{"compound": "Co4Cu", "space_group": "Immm, No. 71", "method": "MEAM (force field)", "arithmetic mean of the Voigt and Reuss shear moduli [GPa]": 73.37, "modulus of elasticity (Hill average) [GPa]": 193.2, "VRH Poisson's ratio": 0.317, "polycrystalline P-wave velocity [km/s]": 5.577, "transverse acoustic velocity v_T in polycrystalline form [km/s]": 2.888, "Debye temperature from elastic constants [K]": 428.9}
{"compound": "TiWGe2Si2", "space_group": "F222, No. 22", "method": "SevenNet-l3i5 (machine-learned potential)", "arithmetic mean of the Voigt and Reuss shear moduli [GPa]": 67.90, "modulus of elasticity (Hill average) [GPa]": 177.8}